formula, space group, case, experiment, method, remark, result
lanthanum nickel gallium silicide (LaNi2GaSi), I4mm, -, -, PBE, -, electronic DOS in a window of about ±0.2 eV centered on the Fermi energy 0.933 states/eV per atom
titanium chromium nitride (TiCrN2), P4/mmm, -1.2% biaxial strain in the (110) plane, -, r2SCAN+rVV10, -, electronic DOS in a window of about ±0.2 eV centered on the Fermi energy 0.276 states/eV per atom; Fermi velocity averaged over the Fermi surface 6.413 10⁵ m/s; spin polarization near the Fermi level -24.58 %; largest local magnetic moment (spin contribution) 2.524 μ_B
AgCuAl, C2/m, +3% biaxial strain in the (001) plane, -, PBEsol, -, electronic DOS in a window of about ±0.2 eV centered on the Fermi energy 0.240 states/eV per atom; mean in-plane stress (negative in compression) -0.038 GPa
silver indium silicide (Ag2In2Si), Cm, at 8 GPa, -, LDA, -, electronic DOS in a window of about ±0.2 eV centered on the Fermi energy 0.333 states/eV per atom
TaW4CN4, P-6m2, +2% biaxial strain in the (0001) plane, -, LDA (VWN), "doubtful: the k-mesh, or the interpolation on it, may be too coarse", electronic DOS in a window of about ±0.2 eV centered on the Fermi energy 0.404 states/eV per atom
bcc K, -, -, plasma energy 3.9 eV, r2SCAN+D4, -, "electronic DOS in a window of about ±0.2 eV centered on the Fermi energy 0.717 states/eV per atom; Fermi velocity averaged over the Fermi surface 8.710 10⁵ m/s; directionally averaged bare plasma frequency 4.259 eV; product of resistivity and electron mean free path, averaged over directions 22.78 10⁻¹⁶ Ω m²"
strontium iron osmium oxide (Sr2FeOsO6), Fm-3m, -, -, PBEsol, doubtful, electronic DOS in a window of about ±0.2 eV centered on the Fermi energy 0.327 states/eV per atom; spin polarization near the Fermi level -10.79 %; largest local magnetic moment (spin contribution) 3.785 μ_B
titanium platinum silicide (TiPtSi4), Amm2, -, -, PBEsol, -, electronic DOS in a window of about ±0.2 eV centered on the Fermi energy 0.517 states/eV per atom
CsCl-type CoTi, -, -, -, PBE, -, "electronic DOS in a window of about ±0.2 eV centered on the Fermi energy 0.904 states/eV per atom; Fermi velocity averaged over the Fermi surface 3.395 10⁵ m/s; spin polarization near the Fermi level 41.92 %; largest local magnetic moment (spin contribution) 0.948 μ_B; directionally averaged bare plasma frequency 4.950 eV; product of resistivity and electron mean free path, averaged over directions 8.234 10⁻¹⁶ Ω m²"
vanadium iron nitride (VFeN2), P-4m2, -, -, PBEsol, -, electronic DOS in a window of about ±0.2 eV centered on the Fermi energy 0.777 states/eV per atom; Fermi velocity averaged over the Fermi surface 2.195 10⁵ m/s; spin polarization near the Fermi level -0.64 %; largest local magnetic moment (spin contribution) 0.340 μ_B
WMoP2I2, P-6m2, -, -, r2SCAN, -, electronic DOS in a window of about ±0.2 eV centered on the Fermi energy 0.683 states/eV per atom
HFeO2, Pmn21, "+2.4% biaxial strain in the (001) plane, other dimensions held", "unstrained HFeO2 (goethite, Pnma): ordered moment 3.8 μB (for Fe)", PBEsol, -, electronic DOS in a window of about ±0.2 eV centered on the Fermi energy 0.497 states/eV per atom; spin polarization near the Fermi level -98.06 %; largest local magnetic moment (spin contribution) 0.911 μ_B; strain energy per atom 10.63 meV per atom; mean in-plane stress (negative in compression) 10.16 GPa
Ga2Al2N3As, Pm, +2% uniaxial strain along [100], -, PBEsol, -, electronic DOS in a window of about ±0.2 eV centered on the Fermi energy 0.070 states/eV per atom; strain energy per atom 3.554 meV per atom; uniaxial tensile stress (negative in compression) 4.320 GPa
Pt2GeSi, Pmc21, "+2% biaxial strain in the (001) plane, other dimensions held", -, PBEsol, -, electronic DOS in a window of about ±0.2 eV centered on the Fermi energy 0.254 states/eV per atom; strain energy per atom 13.90 meV per atom; mean in-plane stress (negative in compression) 6.872 GPa
chromium molybdenum nitride (CrMoN2), P-3m1, -, -, r2SCAN, -, electronic DOS in a window of about ±0.2 eV centered on the Fermi energy 0.624 states/eV per atom; Fermi velocity averaged over the Fermi surface 4.691 10⁵ m/s
PtNiSi, F-43m, +3% biaxial strain in the (110) plane, -, PBEsol, -, electronic DOS in a window of about ±0.2 eV centered on the Fermi energy 0.452 states/eV per atom; Fermi velocity averaged over the Fermi surface 6.164 10⁵ m/s; mean in-plane stress (negative in compression) 4.949 GPa